crystal  system  method  remark  piezoelectric coupling coefficient kt^2 [%]
wurtzite AlN with 16.7% Gd on the cation sublattice  (0001) epitaxial film, 0% biaxial strain, alloy modeled by one Al40Gd8N48 SQS  r²SCAN  the same calculation in r2SCAN+rVV10 missed its lab check  7.2